With SCAN, we obtain for Au₄PtNiCd₆ (I4/mmm, tetragonal) (remark: doubtful: it includes the strain energy of another functional's geometry) an energy relative to the composition-weighted average of Cd₃PtAu₂ and Cd₃NiAu₂ in their P4/mmm forms of -5.675 meV atom⁻¹.